1. zinc-blende AlP in No. 216: PBEsol on HSE06 bands + spin-orbit coupling orientation-averaged electron mobility at 300 K 522.4 cm²/Vs, directionally averaged hole mobility at 300 K 96.59 cm²/Vs [expt.: electron mobility 80 cm²/(V s) (zincblende, 300 K, high purity)]
2. zinc-blende BeSe in No. 216: PBEsol on HSE06 bands + spin-orbit coupling orientation-averaged electron mobility at 300 K 553.0 cm²/Vs, directionally averaged hole mobility at 300 K 275.4 cm²/Vs
3. rock-salt CaSe in Fm-3m, at 6 GPa: PBEsol on HSE06 bands + spin-orbit coupling orientation-averaged electron mobility at 300 K 119.5 cm²/Vs, directionally averaged hole mobility at 300 K 75.08 cm²/Vs
4. ordered Sc0.5In0.5N in No. 160, +1.5% uniaxial strain along [11-20]: PBEsol on HSE06 bands + spin-orbit coupling orientation-averaged electron mobility at 300 K 815.5 cm²/Vs, longitudinal electron mobility (parallel to stress, 300 K) 945.8 cm²/Vs, average electron mobility perpendicular to the stress at 300 K 750.3 cm²/Vs, directionally averaged hole mobility at 300 K 40.20 cm²/Vs, longitudinal hole mobility μ_h (along the stress, T = 300 K) 33.39 cm²/Vs, μ_p (⊥ stress, avg., 300 K) 43.61 cm²/Vs
5. InAl2N3 in No. 156, +1.5% biaxial strain in the (0001) plane: PBEsol on HSE06 bands + spin-orbit coupling orientation-averaged electron mobility at 300 K 911.9 cm²/Vs, electron mobility at 300 K averaged over directions in the strained plane 884.0 cm²/Vs, μ_n (300 K, normal to strain plane) 967.7 cm²/Vs, directionally averaged hole mobility at 300 K 28.10 cm²/Vs, μ_p (∥ strained plane, avg., 300 K) 41.66 cm²/Vs, 300 K hole mobility in the direction normal to the strained plane 0.969 cm²/Vs
6. ordered In0.5Ga0.5N in No. 160, +3% uniaxial strain along [0001]: PBEsol on HSE06 bands + spin-orbit coupling orientation-averaged electron mobility at 300 K 3015 cm²/Vs, longitudinal electron mobility (parallel to stress, 300 K) 3263 cm²/Vs, average electron mobility perpendicular to the stress at 300 K 2892 cm²/Vs, directionally averaged hole mobility at 300 K 79.70 cm²/Vs, longitudinal hole mobility μ_h (along the stress, T = 300 K) 29.75 cm²/Vs, μ_p (⊥ stress, avg., 300 K) 104.7 cm²/Vs
7. zinc-blende BN, -1.5% biaxial strain in the (001) plane: PBEsol on HSE06 bands + spin-orbit coupling orientation-averaged electron mobility at 300 K 1407 cm²/Vs, electron mobility at 300 K averaged over directions in the strained plane 1207 cm²/Vs, μ_n (300 K, normal to strain plane) 1806 cm²/Vs, directionally averaged hole mobility at 300 K 577.0 cm²/Vs, μ_p (∥ strained plane, avg., 300 K) 544.1 cm²/Vs [expt.: BN (cubic, F-43m): hole mobility 500 cm²/(V s) (5e+18 carriers per cm³, Hall mobility, p-type); unstrained BN (cubic, F-43m): electron mobility 200 cm²/(V s) (300 K)]
8. BeTe in F-43m, -2% uniaxial strain along [111]: PBEsol on HSE06 bands + spin-orbit coupling orientation-averaged electron mobility at 300 K 465.3 cm²/Vs, longitudinal electron mobility (parallel to stress, 300 K) 393.6 cm²/Vs, average electron mobility perpendicular to the stress at 300 K 501.2 cm²/Vs, directionally averaged hole mobility at 300 K 1111 cm²/Vs, longitudinal hole mobility μ_h (along the stress, T = 300 K) 1854 cm²/Vs, μ_p (⊥ stress, avg., 300 K) 739.6 cm²/Vs [expt.: unstrained BeTe (zincblende, F-43m): hole mobility 20 cm²/(V s) (298 K)]
9. Be2C in No. 225, -0.8% uniaxial strain along [111]: PBEsol on HSE06 bands + spin-orbit coupling orientation-averaged electron mobility at 300 K 2225 cm²/Vs, longitudinal electron mobility (parallel to stress, 300 K) 2229 cm²/Vs, average electron mobility perpendicular to the stress at 300 K 2222 cm²/Vs, directionally averaged hole mobility at 300 K 962.5 cm²/Vs, longitudinal hole mobility μ_h (along the stress, T = 300 K) 1456 cm²/Vs, μ_p (⊥ stress, avg., 300 K) 715.9 cm²/Vs
10. wurtzite BeO: PBEsol on HSE06 bands + spin-orbit coupling orientation-averaged electron mobility at 300 K 457.4 cm²/Vs, ab-plane electron mobility μ_e at T = 300 K 458.6 cm²/Vs, electron mobility parallel to c at 300 K 454.9 cm²/Vs
11. AlBN2 in No. 160, +1.6% biaxial strain in the (0001) plane: PBEsol on HSE06 bands + spin-orbit coupling orientation-averaged electron mobility at 300 K 197.2 cm²/Vs, electron mobility at 300 K averaged over directions in the strained plane 162.3 cm²/Vs, μ_n (300 K, normal to strain plane) 266.9 cm²/Vs, directionally averaged hole mobility at 300 K 29.99 cm²/Vs, μ_p (∥ strained plane, avg., 300 K) 40.15 cm²/Vs, 300 K hole mobility in the direction normal to the strained plane 9.659 cm²/Vs
12. NaInSe2 in No. 166, +3.6% biaxial strain in the (0001) plane: PBEsol on HSE06 bands + spin-orbit coupling orientation-averaged electron mobility at 300 K 345.6 cm²/Vs, electron mobility at 300 K averaged over directions in the strained plane 371.6 cm²/Vs, μ_n (300 K, normal to strain plane) 293.7 cm²/Vs